Calculated properties

crystal & space group & case & theory & remark & result \\
\hline
gas-phase dissociative electron attachment e⁻ + AlH(OMe)2 → Al(OMe)2 + H⁻ & - & - & CCSD(T)//ωB97X-D3(BJ) & not checked against measurements & thermochemical threshold at 0 K 2.96 eV \\
3C-SiC & F-43m & Se on C's site, charge +1, 1 unpaired electron & PBEsol (partly with r²SCAN force constants) + T-matrix & not checked against measurements; the defect's scattering is probably a little low; a weak resonance can come from the cell's size; leaves out scattering by the defect's spin or reorientation & resonance frequency for phonon scattering 4.8 THz \\
cyclo[CH(SiCl2)CHCHCHCH] adsorbed on Si-terminated C54-TiSi2(111) & - & - & RPBE//rev-vdW-DF2 & the same calculation in rev-vdW-DF2 missed its lab check & formation energy referenced to gas-phase HCl, SiH4, CH4 and H2 5.50 eV \\
amorphous In-Ga-Zn oxide (In:Ga:Zn = 1:2:1) & - & O atom (bonded to 2 Ga and 1 Zn at 1.90 to 1.96 Å), defect-free, quenched sample 1 & HSE06 on r²SCAN geometries & such values missed their lab check; a learned potential made the glass & ¹⁷O quadrupole coupling C_Q (eQV_zz/h) -5.51 MHz \\
beta-silicon nitride & P63/m, No. 176 & zinc in an interstitial position, charge +2, no free-carrier scattering, averaged over directions & PBEsol (partly with r²SCAN force constants) + T-matrix and Boltzmann transport & the same calculation in r2SCAN missed its lab check on dopants that give free carriers; the defect's scattering is probably a little low; this method makes the pure crystal's conductivity far too high; a defect's relative effect may be much too large; rough, as an atom is too loosely held to be harmonic & concentration of defects at which the phonon thermal conductivity at 300 K falls by 10% 1.3e+19 cm^-3; concentration of defects at which the phonon thermal conductivity at 300 K falls by 50% 2.2e+20 cm^-3 \\
Li-V co-doped wurtzite AlN with 4.17% Li and 4.17% V on the cation sites & - & stress-free, one quasi-random Al44Li2V2N48 cell & HSE06 & this method missed its lab check & calculated band gap (counting any defect levels) 2.39 eV \\
amorphous Ga2O3 (a-Ga2O3) & - & Ga atom (neighbours O at 1.87, 1.89, 2.01 and 2.04 Å; H at 1.65 Å; nearest metal Ga at 2.79 Å; 1.65 Å from the defect) at an O vacancy holding one H (charge +1; as H on metal; the missing O was bonded to 3 Ga; nearest metals Ga at 1.8 Å, Ga at 2.0 Å, Ga at 2.9 Å, Ga at 3.0 Å and Ga at 3.4 Å) & HSE06 on r²SCAN geometries & such values missed their lab check; a learned potential made the glass & NQCC C_Q for Ga-71 -25.1 MHz; quadrupolar asymmetry parameter ηQ 0.29 \\
Si–O bond cleavage in Si(OCH3)2(CH2CH2CH3)-OCH3 via acid hydrolysis with H3O⁺ in water & - & 3 further explicit waters, etchant at 1 mol/L, associative path & PBE0-D3(BJ)/SMD//B3LYP-D4 & this method missed its lab check; probably too high, as the hydronium must stay beside the bond & relative Gibbs energy of the pre-reactive complex (25 °C, separated reactants as zero) 15.0 kJ/mol; ΔG of TS1 for Si-O bond formation at 25 °C with respect to the separate reactants 90.3 kJ/mol; free energy ΔG of the reaction intermediate referenced to infinitely separated reactants (adduct, 25 °C) 75.5 kJ/mol; Gibbs free energy ΔG at 25 °C of the second transition state, in which the Si–O bond breaks and H is transferred, referenced to infinitely separated reactants 78.6 kJ/mol; Gibbs energy ΔG of the post-reactive complex relative to the reactants at infinite separation (25 °C) 18.7 kJ/mol \\
zincite (zinc oxide) & - & cadmium dopant on a zinc site, neutral, 1e20 defects/cm³, averaged over directions & HSE06 (partly with r²SCAN force constants) + T-matrix and Boltzmann transport & the same calculation in r2SCAN missed its lab check & relative reduction in κph (300 K) 29 %; defect contribution to the thermal resistivity at 300 K 7.4 m K/kW \\
Ru(CH3C(O)CHC(CH2)O)(acac)2 adsorbed on Ru(0001) & - & acac: acetylacetonate & rev-vdW-DF2 & this method missed its lab check; close to its periodic image, so may depend on the cell's size & reaction energy to form it from solid ruthenium and gaseous CH4, H2O and H2 12.62 eV \\
SiO2 on Si0.5Ge0.5(001) strained to Si & - & Si dangling bond (backed by two Si and one Ge, a centre of the Pb family) near the interface, 0.9 Å into the Si0.5Ge0.5 from interface 1 & HSE06 & one site in one model; shallow levels aren't counted & q(EF = E_VBM), Si0.5Ge0.5 0.00 e; equilibrium charge state with EF at the conduction band edge of Si0.5Ge0.5 -1 e \\
two-atom system of uncharged N and Te in free space & - & lowest electronic state found, relative to the separate atoms & scalar-relativistic r²SCAN & not checked against measurements & interaction potential at an internuclear distance of 0.15 Å 11834.0 eV; interaction potential at an internuclear distance of 0.2 Å 6848.1 eV; interaction potential at an internuclear distance of 0.25 Å 4238.2 eV; interaction potential at an internuclear distance of 0.3 Å 2786.2 eV; interaction potential at an internuclear distance of 0.35 Å 1937.1 eV; interaction potential at an internuclear distance of 0.4 Å 1402.4 eV \\
gas-phase ion-pair formation e⁻ + Ga(CH2tBu)Cl2 → Ga(CH2tBu)Cl⁺ + Cl⁻ + e⁻ & - & - & r²SCAN-D4//ωB97X-D3(BJ) & not checked against measurements & thermochemical threshold at 0 K 7.37 eV \\
diamond-cubic Ge & Fd-3m & B on Ge's site next to Sn on Ge's site, at the measured lattice, charge -1, atom: Ge with 3 Ge at 2.44 to 2.45 Å and 1 Sn at 2.61 Å, 2.6 Å from the defect & PBEsol ΔSCF on r²SCAN geometries & such values missed their lab check; one k-point can split like atoms by about 0.3 eV & Ge 2p XPS chemical shift relative to the defect-free host -0.32 eV \\
gaseous Re(OMe) & - & name: methoxorhenium & ωB97X-D3(BJ) & - & q_Hirshfeld(Re) 0.14 e; methoxy group Hirshfeld charge q(OMe) -0.14 e; Re Hirshfeld spin population 3.80; Hirshfeld spin density on the methoxy group 0.20 \\
gaseous OsI2 & - & name: osmium diiodide & ωB97M-V//ωB97X-D3(BJ) & not checked against measurements; probably a little low, as the bonds to iodine come out too short & electron affinity (vertical) 2.80 eV; VDE of the anion 2.88 eV \\
a-InGaO (In:Ga = 1:1) & - & In atom (neighbours O at 2.07, 2.19, 2.22 and 2.60 Å; nearest metal Ga at 2.89 Å; 3.34 Å from the defect) with the most spin in its sphere at an O vacancy holding one H (charge 0; as H on metal; the missing O was bonded to 3 In; nearest metals In at 1.9 Å, In at 2.1 Å, Ga at 3.2 Å, In at 3.3 Å and In at 3.5 Å) & HSE06 on r²SCAN geometries & a learned potential made the glass; it may ionize in a larger cell; this form is never the stable one in HSE06 & s-orbital spin population in the atom's PAW sphere 0.286 electrons; p spin population ρp inside the atom's PAW sphere 0.065 electrons; d-orbital spin population in the atom's PAW sphere 0.005 electrons \\
one adsorbed Al atom at a close-packed step edge of Al(100) & - & - & RPBE & - & energy at the lower step edge relative to the terrace -0.240 eV \\
non-crystalline ZrO2 & - & one Ne atom, at one cell's bottleneck, in a ring of 5 Zr and 5 O atoms, centred 1.61 Å from the nearest atom of the undisturbed glass, closest contact Ne to O 2.12 Å, at the transition state & r²SCAN+rVV10 & a learned potential made the glass; bonds of the glass change & guest harm. vib. freq. (highest, glass fixed) 440 1/cm; 2nd highest harmonic vibrational wavenumber of the guest in the rigid glass 340 1/cm \\
diamond cubic Si & Fd-3m & As on Si's site next to interstitial C, net spin 1 μB at charge 0 and 0 μB at charge -1 & HISS & it has rearranged away from the named sites; such values missed their lab check & spectral width of the emission at T = 0 K (e⁻ capture, initial q = 0) 0.15 eV; FWHM at 0 K of the luminescence from hole capture by a centre of charge -1 0.16 eV \\
gas-phase reaction Ga(acac) → Ga + acac & - & acac: acetylacetonato & a collision-limit estimate on r²SCAN-D4//PBE0-D3(BJ) & not checked against measurements & log10(k∞,max/s⁻¹) at 200 °C -28.8; log10(k∞,max/s⁻¹) at 300 °C -20.8; log10(k∞,max/s⁻¹) at 400 °C -15.1 \\
ClF3 adsorbed on AlN(0001), with NH2 on three in four of the top Al atoms and NH3 on the rest & - & coverage 1.00 per nm², reacted: split into F2Cl (unbound) and F (on H), 1 Cl-F bond opened & ωB97M-V//r²SCAN+rVV10 & not checked against measurements; the slab has an unscreened polarization field; other products may be lower & ΔE_ads, reactive, from the gas phase (exothermic < 0) -3.60 eV \\
rock-salt titanium nitride & - & cadmium dopant on a titanium site & RPBE & not checked against measurements & trace of the relaxation volume tensor 7.6 Å³; slope of the defect formation energy versus biaxial strain in the (001) plane (tensile positive) -192 meV/%; dE_f/dε (uniaxial stress ∥ [100], tensile ε > 0) -78 meV/% \\
amorphous InGaZnO4 (a-InGaZnO4) & - & O atom (of a hydroxyl; neighbours Zn at 1.94 Å (which has 4 O), Ga at 1.94 Å (5 O); H at 0.994 Å; 0.99 Å from the defect) at interstitial H (charge -1; as a hydroxyl; nearest metals Zn at 2.4 Å, Ga at 2.5 Å, Ga at 2.7 Å, Zn at 2.9 Å and Zn at 2.9 Å) & HSE06 on r²SCAN geometries & such values missed their lab check; a learned potential made the glass; it may ionize in a larger cell; metals trap two of the electrons, and in HSE06 such forms are almost never as stable as charge +1 & ¹⁷O quadrupole coupling C_Q (eQV_zz/h) 5.72 MHz; quadrupolar asymmetry parameter ηQ 0.72 \\